Within rev-vdW-DF2, a Ti(C2H4)(CH3)Cl2 adsorbate on γ-phase TiAl(110) with Al termination is found to have a shortest Ti–Al bond length between adsorbate and surface of 2.69 Å, a shortest Ti(adsorbate)–Ti(surface) bond length of 2.71 Å, a shortest C–Al bond length between adsorbate and surface of 2.06 Å, a shortest Cl–Al bond length between adsorbate and surface of 2.36 Å, a max. Ti-C bond length (adsorbate) of 2.39 Å and an adsorbate C–C bond length of 1.54 Å.

Within transition-state theory on optB88-vdW//r²SCAN+rVV10, the reaction N-H* + MoOF4 → N-MoOF3* + HF at a full inhibitor layer of acetylacetone (enol) (bound by Hacac + NH2* → C5H7O2* + NH3; 3.4 per nm²) on NH2/NH-terminated amorphous Si3N4 (4.3 NH2/nm², 4.3 NH/nm²) (in-plane cell area 1.16 nm², pressure of the gas 10 Pa) (remark: not checked against measurements; from a constrained structure, not a true saddle; its edge-sharing tetrahedra may be unusually reactive; one patch of a glass that a learned potential made; the slab has a lower form; with estimated vibrations) is found to have a base-10 logarithm of the per-site net rate in s⁻¹ at 250 °C, assuming no competing reactions of -5.4, a base-10 logarithm of the per-site net rate in s⁻¹ at 400 °C, assuming no competing reactions of -3.8 and a base-10 logarithm of the per-site net rate in s⁻¹ at 550 °C, assuming no competing reactions of -2.8.